DFT results

Se6 Sn1 V1 Zr1 in R3, #146
functional: r2SCAN+rVV10
volume per atom: 24.3 Å³/atom

Au1 Ba2 Co1 N1 in P4/mmm, #123
functional: r²SCAN
volume per atom: 23.4 Å³/atom

Ag1 Ca2 Cu1 La2 P4 in Cm, #8
functional: PBEsol
volume per atom: 23.6 Å³/atom

ordered Sn0.5Ge0.5Se2 in C2/m, #12, biaxially strained by -0.75% in the (100) plane
functional: PET-OMAD-S+D3(BJ) (machine-learned potential)
remark: doubtful: it relaxed to a cell whose proportions differ from the given one's by over 8%
volume per atom: 21.9 Å³/atom